Simulation summary

| formula | case | theory | remark | initial-state Ga 1s binding-energy shift (relative to its element's mean in the defect-free film) [eV] | initial-state Ga 1s binding-energy shift (relative to the same atom without the defect) [eV] |
|---|---|---|---|---|---|
| amorphous InGaO_x (In/Ga = 1/5) | Ga atom (with a share of the trapped electrons; neighbours O at 1.88, 1.96, 2.02 and 2.06 Å; nearest metal Ga at 2.63 Å; 1.71 Å from the defect) at an O vacancy (charge 0; the missing O was bonded to 3 Ga; nearest metals Ga at 1.5 Å, Ga at 1.7 Å, Ga at 1.9 Å, Ga at 3.6 Å and Ga at 3.6 Å) | r²SCAN | not checked against measurements; a learned potential made the glass; with the core hole its sign may differ | 0.07 | 0.26 |
| amorphous oxide with a metal composition of In:Ga:Zn = 2:3:1 | Ga atom (bonded to 4 O; 3.40 Å from the defect) (the higher in shift of 2 such) at an O vacancy holding one H (charge -1; as H on metal; the missing O was bonded to 2 In, 1 Ga and 1 Zn; nearest metals In at 2.1 Å, Zn at 2.1 Å, Ga at 2.3 Å, In at 2.9 Å and Ga at 3.4 Å) | r²SCAN | not checked against measurements; a learned potential made the glass; it may ionize in a larger cell; metals trap two of the electrons, and in HSE06 such forms are almost never as stable as charge +1; without the cell's charged background, about 0.2 eV higher per unit of positive charge; with the core hole its sign may differ | -0.01 | -0.03 |